Simulation summary

DFT (PBEsol) gives the (11-20) surface of HfZrSbAs [P-3m1] (7.7 Å film) a workfunction of 4.12 eV.

DFT-LDA gives the (100) NbSbTi surface [P4/nmm] (8.8 Å thick) a workfunction of 3.63 eV.

DFT (PBEsol) predicts that the (100) Ca$_{3}$PdZn$_{8}$ surface [C2/m] (8.7 Å thick) has a workfunction of 3.51 eV.

HSE06 hybrid DFT predicts that a (100) film of BaNi2Si (about 10 Å thick) has a workfunction of 2.70 eV.

r2SCAN+SOC gives the (110) Se$_{4}$Zr$_{3}$ surface [C2/m] (10.4 Å thick) a workfunction of 4.18 eV.

DFT (PBEsol) gives the (10-11) surface of Pt3Zn2 [R-3m] (4.8 Å film) a workfunction of 4.89 eV.

r2SCAN meta-GGA predicts that the (101) surface plane of TbTi2Ga4 [#139] (t_film = 8.4 Å) (remark: doubtful: the cell isn't fully relaxed) has a workfunction of 4.44 eV.

r2SCAN meta-GGA predicts that the (101) NiPd$_{5}$ surface [P4/mmm] (10.6 Å thick) has a workfunction of 4.68 eV.

r2SCAN+rVV10 predicts that the (11$\bar{2}$0) C$_{2}$CrMo$_{3}$N$_{2}$ surface [P3m1] (4.2 Å thick) has a workfunction of 4.25 eV.

HSE06 hybrid DFT gives a thin (11$\bar{2}$0)-oriented layer of Al$_{2}$CaPt (roughly 9 angstroms thick, using the ordered phase's crystallographic axes, outermost aluminum atoms replaced by indium) a workfunction of 3.84 eV.

HISS predicts that the (100) Ga$_{2}$Ni$_{5}$Si surface [I4/mmm] (9.1 Å thick) has a workfunction of 4.90 eV.

DFT (PBEsol) predicts that the (11$\bar{2}$0) CaS$_{2}$Y surface [P6$_{3}$/mmc] (5.8 Å thick) has a workfunction of 2.61 eV.